GGA-PBEsol gives Ca4Ag3PdZn2 [C2] a formation energy per atom of -0.38 eV per atom. r²SCAN predicts that the (100) surface of RbNa2SbO4 [I-42m] (5.9 Å film) has a CBM depth below vacuum of 2.88 eV. PET-OMAD-S (machine-learned potential) gives MgTaIr2 [P4/mmm] a modulus of rigidity (Hill average) of 85.38 GPa, a Young's modulus E in the Hill approximation of 219.9 GPa, a C11 of 295.5 GPa, a C12 of 114.3 GPa, a C13 of 132.8 GPa and a C33 of 214.2 GPa. DFT-LDA gives the (10-10) Mo2Zn surface [P-3m1, #164] (19.1 Å film) an electronic density of states near the Fermi level (within about 0.2 eV) of 0.642 states/eV per atom. r²SCAN+rVV10 predicts that the (110) Co2CuAl4 surface [I4/mmm, #139] (9.8 Å film) has an electronic density of states near the Fermi level (within about 0.2 eV) of 0.595 states/eV per atom, a DOS spin polarization near E_F of -43.80 % and a max. atomic spin moment m_s of 1.730 μ_B. MS-B86bl predicts that a neutral vacancy on the Mo sublattice (V(Mo)) (site 2 of 2) in ZnMoO4 [C2/m, #12] (24-atom cell, from the pure elements) (remark: doubtful: it includes the strain energy of another functional's geometry) has a formation energy E_f of 10.01 eV. GGA-PBEsol predicts that the (010) SrCa2Au surface [Pnma, #62] (5.0 Å film) has an E_surf of 0.50 J/m^2. MS-PBEl gives SrCaInN [Cmcm, #63] (remark: doubtful: it includes the strain energy of another functional's geometry) a formation energy per atom of -0.56 eV per atom.